At the r2SCAN+rVV10 level, a surface Co atom (bonded to 9 Co, and to N of the adsorbate; 0.2 Å above the adsorbate-free surface's top heavy atom; one of 2 alike) beside intact adsorbed N2O on bare Co(0001) slab (coverage 1.19 per nm²) (remark: at best metastable, as a reacted form is lower) shows a min. Co-Co bond distance of 2.46 Å, a longest Co–Co bond of 2.54 Å and a length of the Co-N bond to the adsorbed species of 1.92 Å.